DFT results

crystal  symmetry  system  theory  remark  result
amorphous 5:1:6 indium-gallium-zinc oxide  -  O atom (bonded to 1 Ga and 3 Zn at 1.88 to 2.18 Å), undefected host, quenched structure no. 1  r²SCAN  such values missed their lab check; a learned potential made the glass  quadrupole coupling C_Q of ¹⁷O -3.24 MHz; field-gradient asymmetry η 0.35
Sr₂Pt₂In  C2/c, No. 15  r2SCAN-optimized geometry with lattice parameters b < c < a  r²SCAN  -  product ρλ of resistivity and mean free path (constant mean free path, from the conductivity's mean over directions) 38.5 ×10⁻¹⁶ Ω m²
initially bare diamond(100), with symmetric dimers (2×1), after adsorbing 4.0 F per nm²  -  reaction 1/2 F2(g) → F(surface), 1.01 nm² cell  RPBE//r2SCAN+rVV10  r2SCAN+rVV10 missed its lab check on metals; r2SCAN+rVV10's magnetism here may be an artefact  mean reaction energy (from zero up to this coverage) -3.49 eV; mean reaction energy (from 2.0 per nm² up to this coverage) -3.49 eV
Si₃N₄  -  N recoil, β-Si₃N₄ lattice, recoil atom on a C_3 axis with 3 Si nearest neighbors, 182-atom box at 0 K, launched along [-0.01 0.26 -0.26 -1], 64° off head-on with a bonded neighbor, launch line missing the N atom 2.4 Å ahead by 1.5 Å  r2SCAN molecular dynamics  not checked against measurements; from the kinematics of one head-on collision with a free atom  minimum H ion energy to give the threshold recoil (for any lasting damage) 65.5 eV; minimum He ion energy to give the threshold recoil (for any lasting damage) 23.7 eV; minimum B ion energy to give the threshold recoil (for any lasting damage) 16.7 eV; minimum F ion energy to give the threshold recoil (for any lasting damage) 16.8 eV; minimum Ar ion energy to give the threshold recoil (for any lasting damage) 21.3 eV; minimum As ion energy to give the threshold recoil (for any lasting damage) 30.9 eV
bare Ru(0001)  -  Ru atom (in C12H13Ru; bonded to 8 C, and to 3 Ru of the surface) of reacted (benzene)(1,3-cyclohexadiene)ruthenium (split into C12H13Ru (on Ru) and H (on Ru)), coverage 0.99 per nm²  r2SCAN ΔSCF on r2SCAN+rVV10 geometries  not checked against measurements; other products may be lower; less sure for a transition metal in a compound  core-level Ru 3d5/2 binding-energy shift (relative to Ru bonded to 10 C in gaseous Ru(C6H6)(chd), after adding the adsorbate-free surface's work function) -0.22 eV; initial-state part of the Ru 3d5/2 shift (relative to Ru bonded to 10 C in gaseous Ru(C6H6)(chd), after adding the adsorbate-free surface's work function) 2.19 eV; final-state (screening) part of the Ru 3d5/2 shift (relative to Ru bonded to 10 C in gaseous Ru(C6H6)(chd), after adding the adsorbate-free surface's work function) -2.41 eV
AlN(0001) with 75% of the surface Al atoms terminated by NH₂ and 25% by NH₃, after replacement of 9.0 NH₂/nm² with Br  -  reaction NH2(surface) + HBr(g) → Br(surface) + NH3(g), 1.00 nm² surface cell  HSE06//r2SCAN+rVV10  not checked against measurements; a rebuilt layer, which a real surface needn't reach; the polar slab has an unscreened field  mean reaction energy (from zero up to this coverage) -0.44 eV; mean reaction energy (from 6.0 per nm² up to this coverage) 0.06 eV
gas-phase electron-impact dissociative ionization e + GaF(OH)₂ → Ga(OH)₂⁺ + F + 2e  -  -  r2SCAN-D4//ωB97X-D3(BJ)  not checked against measurements  thermochemical threshold energy at 0 K 13.14 eV
bare C54-TiSi2(001)  -  MoO2Cl2 adsorbed on a full inhibitor layer of aniline (bound by aniline → C6H6N* + H*; 4.5 per nm²), 1.57 nm² cell, gas at 10 Pa  transition-state theory on optB88-vdW//r2SCAN+rVV10  not checked against measurements; it binds more strongly between the inhibitors; rates may be too high at low temperature; the slab has a lower form; with estimated vibrations  log10 of the equilibrium fractional coverage by the intact molecule, ignoring reactions (400 °C) -9.9